| compound | space group | theory | result |
|---|---|---|---|
| Ba2SrMg2 | #65 | r2SCAN meta-GGA | modulus of the strontium nuclear quadrupole coupling e²Qq/h 10.8 MHz; highest zero-field quadrupole resonance frequency of the Sr nuclei 1.77 MHz; electric field gradient V_zz at Mg 0.12 ×10²¹ V/m²; EFG asymmetry parameter η at the Mg site 0.49; modulus of the magnesium nuclear quadrupole coupling e²Qq/h 0.569 MHz; highest zero-field quadrupole resonance frequency of the Mg nuclei 0.164 MHz |
| NaZnF3 | Pnma | r2SCAN meta-GGA | modulus of the zinc nuclear quadrupole coupling e²Qq/h 1.30 MHz; highest zero-field quadrupole resonance frequency of the Zn nuclei 0.351 MHz |
| Sr2VWO6 | C2/m | r²SCAN+U | modulus of the vanadium nuclear quadrupole coupling e²Qq/h 7.48 MHz; highest zero-field quadrupole resonance frequency of the V nuclei 1.59 MHz; electric field gradient V_zz at W -3.10 ×10²¹ V/m²; EFG asymmetry parameter η at the W site 0.76 |
| BiCd3GaO6 | #160 | r2SCAN meta-GGA | modulus of the gallium nuclear quadrupole coupling e²Qq/h 62.8 MHz; highest zero-field quadrupole resonance frequency of the Ga nuclei 31.4 MHz |
| CaLaMg2Au4 | #166 | r2SCAN meta-GGA | modulus of the lanthanum nuclear quadrupole coupling e²Qq/h 34.8 MHz; highest zero-field quadrupole resonance frequency of the La nuclei 7.45 MHz; electric field gradient V_zz at Mg 2.33 ×10²¹ V/m²; EFG asymmetry parameter η at the Mg site 0.00; modulus of the magnesium nuclear quadrupole coupling e²Qq/h 11.2 MHz; highest zero-field quadrupole resonance frequency of the Mg nuclei 3.36 MHz |
| SiSeS | Cmmm | r²SCAN+rVV10 | modulus of the sulfur nuclear quadrupole coupling e²Qq/h 23.0 MHz; highest zero-field quadrupole resonance frequency of the S nuclei 12.2 MHz |
| Ti2MoIn | #123 | r2SCAN meta-GGA | modulus of the molybdenum nuclear quadrupole coupling e²Qq/h 5.69 MHz; highest zero-field quadrupole resonance frequency of the Mo nuclei 1.71 MHz; electric field gradient V_zz at In -7.40 ×10²¹ V/m²; EFG asymmetry parameter η at the In site 0.00; modulus of the indium nuclear quadrupole coupling e²Qq/h 138 MHz; highest zero-field quadrupole resonance frequency of the In nuclei 23.0 MHz |
| Mn2Ru | #227 | r2SCAN meta-GGA | modulus of the ruthenium nuclear quadrupole coupling e²Qq/h 16.2 MHz; highest zero-field quadrupole resonance frequency of the Ru nuclei 4.66 MHz |
| SrPdCu2Si | Imm2 | r2SCAN meta-GGA | modulus of the palladium nuclear quadrupole coupling e²Qq/h 151 MHz; highest zero-field quadrupole resonance frequency of the Pd nuclei 44.9 MHz; electric field gradient V_zz at Si -0.42 ×10²¹ V/m²; EFG asymmetry parameter η at the Si site 0.97 |
| Ti4SnC2Sb | #187 | r2SCAN meta-GGA | modulus of the antimony nuclear quadrupole coupling e²Qq/h 337 MHz; highest zero-field quadrupole resonance frequency of the Sb nuclei 101 MHz |
| BaIn2Te4 | #87 | r²SCAN+rVV10 | modulus of the indium nuclear quadrupole coupling e²Qq/h 3.46 MHz; highest zero-field quadrupole resonance frequency of the In nuclei 0.577 MHz; electric field gradient V_zz at Te -35.2 ×10²¹ V/m²; EFG asymmetry parameter η at the Te site 0.00 |
| Ba4Zn5Al | #107 | r2SCAN meta-GGA | modulus of the aluminum nuclear quadrupole coupling e²Qq/h 3.26 MHz; highest zero-field quadrupole resonance frequency of the Al nuclei 0.977 MHz |